Computed values

We ran r²SCAN on Al substituting for Si at the (112)[1-10] symmetric tilt grain boundary in C11b MoSi2 (most stable site, one solute atom per 0.82 nm²) and found that its distance from the Al solute to the nearest Si atom is 2.59 Å, its distance from the Al solute to the nearest Mo atom is 2.65 Å, its Bader partial charge of the Al impurity atom is 1.90 e and its V_Voronoi of the Al solute is 13.9 Å^3.

When Al substituting for Si at the (112)[1-10] symmetric tilt grain boundary in C11b WSi2 (most stable site, one solute atom per 0.82 nm²) is calculated with r²SCAN, the distance from the Al solute to the nearest Si atom is 2.59 Å, the distance from the Al solute to the nearest W atom is 2.64 Å, the Bader partial charge of the Al impurity atom is 2.03 e and the V_Voronoi of the Al solute is 13.9 Å^3.

When Al on the Si site at the (113) twin boundary in C54 TiSi2 (most stable site, one solute atom per 0.72 nm², with a the shortest axis and c the longest) is calculated with r²SCAN, the distance from the Al solute to the nearest Si atom is 2.68 Å, the distance from the Al solute to the nearest Ti atom is 2.80 Å, the Bader partial charge of the Al impurity atom is 0.94 e and the V_Voronoi of the Al solute is 16.1 Å^3.